DFT results

Na3GaI4 (space group I4/mmm), (100) surface, 6.4 Å film by HSE06 => calculated min. direct gap 3.546 eV
triclinic AgSO4 (space group P-1), neutral O vacancy defect (VO) (site 4 of 4), 36-atom supercell by r2SCAN => mean radial shift ⟨Δr⟩ of the defect's first neighbours (negative if inward) -0.485 Å, largest host-atom relaxation distance 1.356 Å